| compound | symmetry | method | lowest optical-branch frequency at the BZ center (negative for an imaginary mode) [1/cm] | mean high-frequency relative permittivity | long-wavelength refractive index n∞ averaged over polarisation directions | birefringence (ne − no) |
|---|---|---|---|---|---|---|
| B1 Mg1 O3 Rb1 | P6_3/mmc | GGA-PBEsol | 85.68 | 3.056 | 1.748 | -0.060 |